Computed values

HSE06 predicts that hexagonal CaRh3InGe [P-6m2] has a near-Fermi-level density of states (DOS, window half-width ≈ 0.2 eV) of 0.424 states/eV per atom, a modulus of rigidity (Hill average) of 51.39 GPa, a Young's modulus (Voigt–Reuss–Hill average) of 135.7 GPa, a single-crystal elastic constant C11 of 159.4 GPa, a single-crystal elastic constant C12 of 78.89 GPa and a single-crystal elastic constant C13 of 115.0 GPa.

TM gives orthorhombic Rb2TaNbS6 [Imm2] an electron band mass of 0.73 m_0.